Relaxed structures from a DFT study of the reaction O-H* + ZrCl4 → O-ZrCl3* + HCl (first ligand exchange) on chlorinated α-Al2O3(0001), with 5.1 terminal Cl and 5.1 bridging OH per nm²

They can include metastable forms, forms that only their symmetry keeps from distorting, and reference structures, such as a clean host or a free molecule. Many lattices were held, and may come from another functional. Learned potentials proposed many of the starting structures, and made any amorphous part.

A slab (56 Al, 17 Cl, 13 H, 84 O and 1 Zr atoms), relaxed in r2SCAN+rVV10 with the first 49 atoms held:
171
Lattice="12.5758 0 0 -6.2879 10.891 0 0 0 30" pbc="T T F"
Cl 7.958 1.451 6
Cl 3.473 2.996 6
Cl -1.035 4.543 6
Cl 7.07 6.114 6
Cl 2.557 7.667 6
Cl -1.926 9.218 6
Cl 6.163 10.778 6.001
H 1.761 1.189 7.833
H 9.84 2.75 7.829
H 5.354 4.301 7.833
H 0.86 5.86 7.831
H -3.632 7.416 7.831
H 4.453 8.972 7.831
H -0.038 10.528 7.832
Al 7.937 1.525 8.087
Al 3.446 3.079 8.087
Al -1.046 4.635 8.087
Al 7.04 6.192 8.087
Al 2.547 7.748 8.087
Al -1.944 9.303 8.087
Al 6.141 10.86 8.087
O 1.212 1.088 8.631
O 9.296 2.645 8.631
O 4.805 4.2 8.631
O 0.312 5.756 8.629
O -4.177 7.312 8.631
O 3.905 8.868 8.629
O -0.585 10.424 8.63
O 10.987 0.624 8.8
O 3.785 1.535 8.829
O 6.496 2.179 8.801
O -0.706 3.09 8.828
O 2.005 3.735 8.8
O 7.378 4.646 8.828
O -2.487 5.291 8.801
O 2.886 6.202 8.827
O 5.598 6.847 8.8
O -1.605 7.758 8.828
O 1.106 8.403 8.801
O 6.479 9.314 8.828
O -3.385 9.958 8.801
O 1.988 10.87 8.827
Al 5.338 1.126 9.641
Al 0.847 2.682 9.64
Al 8.931 4.238 9.641
Al 4.44 5.794 9.639
Al -0.051 7.35 9.64
Al -4.543 8.906 9.64
Al 3.542 10.462 9.64
Al 2.734 0.521 9.986
Al 10.816 2.076 9.988
Al 6.331 3.631 9.992
Al 1.835 5.184 9.977
Al -2.66 6.743 9.977
Al 5.427 8.302 9.979
Al 0.936 9.862 9.984
O 4.316 0.084 10.882
O 6.753 0.563 10.935
O 9.603 0.962 10.942
O -0.187 1.636 10.88
O 2.255 2.101 10.911
O 5.13 2.519 10.94
O 7.892 3.186 10.905
O 10.329 3.654 10.914
O 0.624 4.07 10.92
O 3.412 4.741 10.875
O 5.846 5.214 10.906
O 8.71 5.632 10.917
O -1.088 6.299 10.874
O 1.35 6.755 10.879
O 4.22 7.181 10.901
O 7 7.866 10.87
O -3.139 8.33 10.898
O -0.279 8.752 10.906
O 2.502 9.425 10.881
O 4.947 9.892 10.899
O -4.763 10.304 10.92
Al 12.555 0.006 11.736
Al 3.58 3.115 11.737
Al -0.918 4.66 11.741
Al 7.174 6.235 11.724
Al 2.684 7.766 11.71
Al -1.814 9.335 11.715
Al 8.079 1.565 11.79
Al 0.908 2.596 12.24
Al 4.511 5.696 12.236
Al -0.002 7.222 12.206
Al -4.473 8.825 12.23
Al 3.595 10.37 12.241
Al 5.418 1.039 12.259
Al 8.995 4.153 12.257
O 7.444 4.751 13.045
O 2.977 6.29 13.043
O 5.836 6.72 13.049
O -1.515 7.874 13.034
O 1.328 8.204 12.968
O 3.809 8.714 13.018
O 6.563 9.424 13.046
O -3.132 9.846 13.04
O 8.316 0.111 13.115
O 11.206 0.492 13.081
O 1.076 0.966 13.097
O 3.873 1.643 13.06
O 9.162 2.516 13.131
O -0.63 3.187 13.059
O 2.241 3.607 13.063
O 4.685 4.071 13.114
O -2.248 5.171 13.064
O 0.187 5.613 13.077
O 8.274 7.203 13.074
O -0.65 10.328 13.141
O 6.715 2.026 13.203
Al 0.944 9.691 13.921
Al 2.652 0.531 13.98
Al 10.742 2.084 14.016
Al 6.253 3.666 14.04
Al 1.757 5.201 13.988
Al -2.72 6.772 13.998
Al 5.351 8.301 13.959
Al 3.626 3.05 14.329
Al -0.837 4.614 14.342
Al 7.232 6.163 14.305
Al 2.747 7.711 14.319
Al -1.731 9.278 14.303
Al 6.332 10.812 14.339
Al 8.131 1.526 14.452
O 0.714 4.172 15.146
O 8.779 5.778 15.089
O 1.586 6.645 15.15
O 4.303 7.305 15.132
O -0.201 8.912 15.137
O 2.309 9.287 15.055
O -4.681 10.402 15.142
O 9.696 1.03 15.205
O 2.481 1.982 15.176
O 5.16 2.659 15.219
O -1.992 3.545 15.186
O 6.072 5.126 15.187
O -2.894 8.243 15.161
O 5.182 9.746 15.182
O 3.269 4.638 15.346
O -1.174 6.227 15.338
O 6.868 7.751 15.316
O -2.123 10.884 15.272
O -0.326 1.509 15.358
O 7.844 3.205 15.365
Al 3.597 10.236 15.687
O 7.127 0.743 15.842
Al 1.035 2.63 15.893
Al 9.212 4.321 15.926
Al 4.617 5.768 15.888
Al 0.204 7.387 15.9
Al -4.349 8.851 15.878
Al 5.416 1.133 15.974
H 11.658 1.398 16.127
H 2.697 4.547 16.131
H 6.306 7.652 16.106
H -2.67 10.71 16.061
H 7.272 3.133 16.176
H -1.669 6.07 16.187
Cl -2.839 5.176 17.803
Cl 3.168 9.765 17.795
Cl 5.052 0.469 18.006
Zr 7.816 0.896 18.036
Cl 1.102 2.723 17.981
Cl 4.535 5.898 17.974
Cl 0.134 7.453 17.99
Cl -4.439 8.93 17.966
Cl 6.837 3.132 18.132
Cl 9.91 1.993 18.208
Cl 7.495 0.186 20.216

A slab (56 Al, 17 Cl, 13 H, 84 O and 1 Zr atoms), relaxed in r2SCAN+rVV10 with the first 49 atoms held:
171
Lattice="12.5758 0 0 -6.2879 10.891 0 0 0 30" pbc="T T F"
Cl 7.958 1.451 6
Cl 3.473 2.996 6
Cl -1.035 4.543 6
Cl 7.07 6.114 6
Cl 2.557 7.667 6
Cl -1.926 9.218 6
Cl 6.163 10.779 6.001
H 1.761 1.189 7.833
H 9.84 2.751 7.829
H 5.354 4.301 7.833
H 0.86 5.86 7.831
H -3.632 7.416 7.831
H 4.453 8.972 7.831
H -0.038 10.528 7.832
Al 7.937 1.525 8.087
Al 3.446 3.079 8.087
Al -1.046 4.635 8.087
Al 7.04 6.192 8.087
Al 2.547 7.748 8.087
Al -1.944 9.303 8.087
Al 6.141 10.86 8.087
O 1.212 1.088 8.631
O 9.296 2.645 8.631
O 4.805 4.2 8.631
O 0.312 5.756 8.629
O -4.177 7.312 8.631
O 3.905 8.869 8.629
O -0.585 10.424 8.63
O 10.987 0.624 8.8
O 3.785 1.535 8.829
O 6.496 2.179 8.801
O -0.706 3.09 8.828
O 2.005 3.735 8.8
O 7.378 4.647 8.828
O -2.487 5.291 8.801
O 2.886 6.202 8.827
O 5.598 6.847 8.8
O -1.605 7.758 8.828
O 1.106 8.403 8.801
O 6.479 9.314 8.828
O -3.385 9.959 8.801
O 1.988 10.87 8.827
Al 5.338 1.126 9.641
Al 0.847 2.682 9.64
Al 8.931 4.238 9.641
Al 4.44 5.794 9.639
Al -0.051 7.35 9.64
Al -4.543 8.906 9.641
Al 3.542 10.462 9.64
Al 2.737 0.519 9.985
Al 10.816 2.079 9.978
Al 6.323 3.63 9.981
Al 1.836 5.189 9.983
Al -2.654 6.747 9.988
Al 5.428 8.299 9.983
Al 0.936 9.853 9.986
O 4.307 0.074 10.889
O 6.739 0.544 10.91
O 9.603 0.97 10.916
O -0.189 1.639 10.864
O 2.252 2.104 10.899
O 5.119 2.519 10.917
O 7.896 3.198 10.882
O 10.335 3.663 10.91
O 0.627 4.076 10.915
O 3.415 4.746 10.871
O 5.855 5.21 10.916
O 8.709 5.632 10.932
O -1.09 6.306 10.891
O 1.353 6.771 10.905
O 4.225 7.184 10.916
O 7.01 7.853 10.88
O -3.135 8.325 10.924
O -0.275 8.74 10.933
O 2.508 9.413 10.872
O 4.94 9.887 10.891
O -4.753 10.299 10.917
Al 12.56 0.005 11.705
Al 8.064 1.556 11.727
Al 3.578 3.111 11.723
Al -0.905 4.667 11.747
Al 7.171 6.227 11.734
Al 2.679 7.781 11.733
Al -1.806 9.339 11.768
Al 0.907 2.599 12.231
Al 8.995 4.138 12.228
Al 4.508 5.699 12.233
Al 3.598 10.364 12.232
Al 5.408 1.015 12.252
Al 0.016 7.263 12.253
Al -4.472 8.814 12.252
O 8.346 0.065 13.042
O 11.211 0.504 13.045
O 3.862 1.621 13.04
O -0.629 3.2 13.05
O 2.245 3.602 13.049
O 2.976 6.293 13.041
O 6.532 9.411 12.989
O 1.072 0.969 13.055
O 6.729 2.051 13.06
O 9.16 2.524 13.099
O 4.683 4.072 13.093
O 7.493 4.75 13.11
O -2.273 5.15 13.078
O 0.185 5.62 13.075
O 5.851 6.711 13.057
O -1.544 7.874 13.081
O 1.34 8.262 13.069
O 3.785 8.723 13.064
O -3.138 9.799 13.103
O -0.714 10.283 13.135
O 8.305 7.184 13.151
Al 2.637 0.518 13.967
Al 10.747 2.085 13.977
Al 6.236 3.634 13.997
Al 1.761 5.179 13.981
Al -2.665 6.717 13.963
Al 5.352 8.311 13.963
Al 0.864 9.811 14.061
Al 8.115 1.436 14.3
Al 3.636 3.014 14.315
Al 7.23 6.181 14.343
Al 2.756 7.693 14.325
Al 6.314 10.82 14.271
Al -0.839 4.659 14.373
Al -1.754 9.25 14.411
O -4.718 10.357 14.995
O 9.671 1.085 15.121
O 2.474 1.957 15.144
O 5.186 2.605 15.13
O 0.704 4.162 15.133
O 1.608 6.605 15.147
O 4.317 7.272 15.141
O 5.173 9.762 15.129
O 6.964 0.407 15.174
O -1.982 3.53 15.167
O 6.098 5.101 15.197
O -0.212 8.781 15.192
O 3.281 4.593 15.33
O 8.809 5.744 15.281
O -1.275 6.29 15.281
O 6.844 7.807 15.297
O 2.408 9.298 15.29
O -0.307 1.49 15.363
O 7.728 3.022 15.363
O -2.976 8.194 15.404
O -2.126 10.831 15.421
Al 9.105 4.066 15.787
Al 3.733 10.424 15.844
Al 5.527 1.066 15.896
Al 1.049 2.62 15.886
Al 4.619 5.722 15.891
Al 0.266 7.272 16.037
H 6.234 7.641 16.037
H 2.751 4.468 16.141
Al -4.482 9.015 16.067
H 11.76 1.291 16.177
H 7.168 2.888 16.156
H 1.988 9.015 16.203
H -2.718 10.754 16.217
Zr -2.534 6.691 17.004
Cl 1.467 8.205 17.697
Cl -0.436 5.687 17.83
Cl -4.302 10.368 17.75
Cl 9.181 4.276 17.926
Cl 7.812 7.261 17.897
Cl 4.061 10.75 17.894
Cl 5.778 1.402 17.951
Cl 1.234 2.825 17.96
Cl 4.507 5.707 17.977
Cl -1.689 8.583 18.109

A slab (56 Al, 17 Cl, 13 H, 84 O and 1 Zr atoms), relaxed in r2SCAN+rVV10 with the first 49 atoms held:
171
Lattice="12.5758 0 0 -6.2879 10.891 0 0 0 30" pbc="T T F"
Cl 7.958 1.451 6
Cl 3.473 2.996 6
Cl -1.035 4.543 6
Cl 7.07 6.114 6
Cl 2.557 7.667 6
Cl -1.926 9.218 6
Cl 6.163 10.778 6.001
H 1.761 1.189 7.833
H 9.84 2.75 7.829
H 5.354 4.301 7.833
H 0.86 5.86 7.831
H -3.632 7.416 7.831
H 4.453 8.972 7.831
H -0.038 10.528 7.832
Al 7.937 1.525 8.087
Al 3.446 3.079 8.087
Al -1.046 4.635 8.087
Al 7.04 6.192 8.087
Al 2.547 7.748 8.087
Al -1.944 9.303 8.087
Al 6.141 10.86 8.087
O 1.212 1.088 8.631
O 9.296 2.645 8.631
O 4.805 4.2 8.631
O 0.312 5.756 8.629
O -4.177 7.312 8.631
O 3.905 8.868 8.629
O -0.585 10.424 8.63
O 10.987 0.624 8.8
O 3.785 1.535 8.829
O 6.496 2.179 8.801
O -0.706 3.09 8.828
O 2.005 3.735 8.8
O 7.378 4.646 8.828
O -2.487 5.291 8.801
O 2.886 6.202 8.827
O 5.598 6.847 8.8
O -1.605 7.758 8.828
O 1.106 8.403 8.801
O 6.479 9.314 8.828
O -3.385 9.958 8.801
O 1.988 10.87 8.827
Al 5.338 1.126 9.641
Al 0.847 2.682 9.64
Al 8.931 4.238 9.641
Al 4.44 5.794 9.639
Al -0.051 7.35 9.64
Al -4.543 8.906 9.64
Al 3.542 10.462 9.64
Al 2.741 0.515 9.989
Al 10.812 2.079 9.977
Al 6.328 3.631 9.983
Al 1.836 5.189 9.979
Al -2.655 6.747 9.988
Al 5.43 8.298 9.979
Al 0.935 9.853 9.989
O 4.315 0.069 10.899
O 6.744 0.538 10.92
O 9.603 0.963 10.922
O -0.191 1.639 10.863
O 2.253 2.102 10.903
O 5.121 2.516 10.919
O 7.9 3.191 10.877
O 10.336 3.66 10.909
O 0.625 4.076 10.919
O 3.413 4.743 10.865
O 5.851 5.215 10.908
O 8.714 5.633 10.921
O -1.085 6.309 10.881
O 1.352 6.77 10.905
O 4.226 7.19 10.911
O 7.008 7.858 10.874
O -3.131 8.33 10.929
O -0.274 8.746 10.941
O 2.511 9.414 10.875
O 4.943 9.882 10.899
O -4.76 10.301 10.919
Al 12.552 0.006 11.707
Al 8.068 1.561 11.739
Al 3.584 3.114 11.719
Al -0.918 4.679 11.736
Al 7.179 6.229 11.736
Al 2.683 7.777 11.723
Al -1.807 9.327 11.798
Al 0.899 2.602 12.217
Al 9.003 4.142 12.24
Al 4.521 5.697 12.227
Al -4.469 8.812 12.242
Al 3.594 10.364 12.237
Al 5.411 1.008 12.252
Al 0.017 7.262 12.254
O 3.863 1.609 13.047
O -0.633 3.183 13.046
O 2.247 3.593 13.048
O 7.464 4.74 13.046
O 2.985 6.291 13.01
O 6.552 9.406 13.026
O 8.35 0.058 13.073
O 11.208 0.491 13.052
O 1.053 0.974 13.051
O 6.733 2.034 13.06
O 9.164 2.508 13.097
O 4.677 4.063 13.083
O -2.252 5.158 13.069
O 0.183 5.61 13.079
O 5.844 6.713 13.062
O 8.275 7.181 13.107
O -1.511 7.863 13.094
O 1.352 8.275 13.063
O 3.783 8.733 13.085
O -3.144 9.838 13.097
O -0.708 10.287 13.19
Al 2.598 0.532 13.918
Al 1.768 5.175 13.94
Al 10.733 2.074 13.998
Al 6.256 3.623 13.973
Al -2.72 6.737 14.003
Al 5.353 8.292 13.973
Al 0.882 9.818 14.056
Al 8.127 1.453 14.337
Al 3.644 3.026 14.318
Al -0.834 4.569 14.337
Al 7.252 6.13 14.338
Al 2.765 7.686 14.305
Al 6.3 10.814 14.284
Al -1.694 9.245 14.485
O 9.683 1.048 15.148
O 2.516 1.933 15.148
O 5.197 2.586 15.097
O 0.735 4.135 15.127
O 1.627 6.598 15.07
O 4.313 7.27 15.128
O 5.186 9.738 15.149
O -4.712 10.431 15.057
O 6.976 0.417 15.225
O -1.998 3.52 15.178
O 6.083 5.068 15.158
O 8.801 5.708 15.158
O -2.934 8.173 15.185
O -0.122 8.703 15.235
O -0.321 1.5 15.323
O 7.762 3.056 15.32
O 3.304 4.6 15.372
O -1.187 6.148 15.362
O 6.894 7.731 15.381
O 2.401 9.277 15.379
Al 5.461 1.039 15.838
Al -4.358 8.927 15.801
O -1.949 10.557 15.828
Al 1.069 2.586 15.873
Al 9.129 4.157 15.891
Al 4.652 5.733 15.887
Al 3.763 10.403 15.894
Al 0.256 7.136 15.981
H 11.739 1.371 16.143
H 7.21 2.956 16.115
H 2.667 4.578 16.113
H -1.761 6.081 16.151
H 6.313 7.625 16.157
H 1.822 9.189 16.168
Cl 5.19 1.622 17.926
Cl 0.944 6.41 17.861
Cl -4.522 9.486 17.874
Cl 1.046 2.547 17.961
Cl 9.03 4.115 17.977
Cl 4.846 5.934 17.96
Zr -1.802 9.91 17.995
Cl 4.011 10.595 17.961
Cl -1.99 7.526 18.066
Cl 0.565 9.713 18.173
Cl -2.337 10.43 20.196
